Calculated properties

Q: What does HSE06+D3 give for CSe2 [Pbcn] (at 2 GPa)?
A: The relative enthalpy ΔH vs. the P42/mnm polymorph is -15.46 meV/atom.